Computed values

MEAM (force field) predicts that a (001)-oriented CoAl₆ surface in C2/m, No. 12 (12.7 Å film) has an E_surf of 1.0 J m⁻².
PBEsol gives a (101)-oriented MgTaNbO₆ surface in P-42₁m, No. 113 (8.4 Å film) an E_surf of 1.2 J m⁻².